crystal	system	functional	remark	result
tmeda adsorbed on Ni/Si-terminated NiSi(010) (axes b < a < c)	tmeda: tetramethylethylenediamine	r2SCAN+rVV10//rev-vdW-DF2	the same calculation in rev-vdW-DF2 missed its lab check	adsorption energy ΔE$_{ads}$ (exothermic negative) -1.88 eV; formation energy taking CH$_4$(g), NH$_3$(g) and H$_2$(g) as reference states 4.61 eV
wurtzite gallium nitride	phosphorus-on-nitrogen substitution complexed with an interstitial hydrogen atom, charge 0, spin 1/2, about Cs symmetry, nucleus: Ga with 3 N at 1.93 to 1.94 Å and 1 P at 2.27 Å, 3.95 Å from the atom with the most spin	HSE06	this charge is never the stable one; the isotropic part lacks core polarization	gallium-69 contact hyperfine constant 671 MHz; ⁶⁹Ga anisotropic hyperfine parameter b (A∥ = a + 2b) 47.9 MHz